Calculated properties

Crystal & Space group & System & Method & Remark & Energy of substitution [eV] \\
\hline
Rh₃Al & I4/mmm & Hg_{Al}, substitution level 1/8 & r2SCAN+rVV10 & - & 2.52 \\
ordered In₀.₇₅Ga₀.₂₅As & Amm2 & Ge_{Ga}, substitution level 1/4 & vdW-DF3-opt2 & doubtful: it includes the strain energy of another functional's geometry & 0.91 \\
Fe5Co3Pt8 & Pm & Ga substituting for Fe (site 3 of 5), 1 in 10 & HSE06 & - & -0.67 \\
LiLuC2O6 & R-3 & Zn substituting for Li, 1 in 4 & r²SCAN & - & 4.87 \\
Y2Pt3Cu & P63/mmc & Ta substituting for Y, 1 in 12 & PBEsol & - & 2.63 \\
wurtz-stannite Ag₂CdSiS₄ & - & W_{Cd}, substitution level 1/4 & r²SCAN & - & 4.06 \\
GeSi4C2 & Cm & Sn substituting for Si (site 5 of 8), 1 in 24 & AM05 & doubtful: it includes the strain energy of another functional's geometry & 1.65 \\
ordered Cd₀.₇₅Zn₀.₂₅Se₀.₂₅Te₀.₇₅ & Pmm2 & Al_{Cd} (next to 1 Se and 3 Te), substitution level 1/12 & HSE06 & doubtful: it includes the strain energy of another functional's geometry & 1.20 \\
TaWV₂S₈ & Pmm2 & Sb_{V} (site 1 of 2), substitution level 1/4 & PET-OMat-S (machine-learned potential) & doubtful: it includes the strain energy of another functional's geometry & 4.45 \\
Si₅C₇ & Pmm2 & As_{Si} (site 4 of 5), substitution level 1/20 & PET-OMAD-S (machine-learned potential) & - & 2.99 \\
CaYRh₄Ge₄ & Cmmm & Co_{Rh}, substitution level 1/12 & HSE06 & - & 1.75 \\
Y₄C₅ & Pbam & P_{C} (site 1 of 3), substitution level 1/20 & r²SCAN & - & -1.81 \\
ordered Mg₀.₅Zn₀.₅S & Pmn2₁ & Al_{Zn}, substitution level 1/16 & PBEsol & - & 1.00 \\
Mn₂Zn₅Ga & Pbam & In_{Ga}, substitution level 1/4 & BEEF-vdW & doubtful: it includes the strain energy of another functional's geometry & 0.78 \\
MgNbGa₂ & P4/mmm & Zn_{Mg}, substitution level 1/8 & r²SCAN & - & -0.05 \\
ordered Sn₀.₁₂₅Si₀.₃₇₅Ge₀.₅ & Fmm2 & Bi_{Sn}, substitution level 1/4 & r²SCAN & - & 1.13 \\
Li3NbO4 & I-43m & Mn substituting for Li, 1 in 12 & r²SCAN & - & 2.61 \\
MgWRh₆ & P4/mmm & Ca_{Mg}, substitution level 1/4 & HSE06 & doubtful: it includes the strain energy of another functional's geometry & 1.01 \\
GdTaO4 & P2/c & Re substituting for Ta, 1 in 4 & SevenNet-l3i5+D3(BJ) (machine-learned potential) & - & 5.97 \\
RuIr₆Ga & P4/mmm & Ge_{Ga}, substitution level 1/4 & r²SCAN & - & 0.79 \\
chromium disulfide & R3m & P_{S} (site 1 of 2), substitution level 1/32 & rVV10 & - & 1.47 \\
Ca₂MgZn₄Al₃ & C222 & Ge_{Al} (5-fold site), substitution level 1/9 & PET-OMat-S (machine-learned potential) & - & -0.45 \\
L21 NbRu₂Al & - & Mn_{Nb}, substitution level 1/8 & HSE06 & doubtful: it includes the strain energy of another functional's geometry & 1.79 \\
Hf₃S₃Se₂Te & P3m1 & Sb_{Te}, substitution level 1/4 & HSE06+D3(BJ) & - & 1.47 \\
Rb₂NaAs & P6₃/mmc & Ge_{As}, substitution level 1/8 & mBEEF & doubtful: it includes the strain energy of another functional's geometry & 2.18 \\
CaIn₂Ge₂ & P-3m1 & La_{Ca}, substitution level 1/6 & r²SCAN & - & -0.46 \\
MoIr3 & P63/mmc & Co substituting for Ir, 1 in 18 & PBEsol & - & 0.41 \\
GaAlBAs₃ & Pm & Si_{As} (site 6 of 6), substitution level 1/24 & r²SCAN & - & 1.02 \\
Ga₂Al₄N₃P₃ & P3m1 & Te_{P} (next to 4 Ga), substitution level 1/12 & r²SCAN & doubtful & 2.06 \\
Ca₂AgO₆At & R3 & Cl_{At}, substitution level 1/4 & PBEsol & - & 4.34 \\
IrPd5 & P-6m2 & Ag substituting for Pd (site 2 of 3), 1 in 45 & PET-OMAD-S (machine-learned potential) & - & 0.04 \\
BaIrNiSi2 & I-4m2 & Co substituting for Ni, 1 in 5 & PBEsol & - & -0.11 \\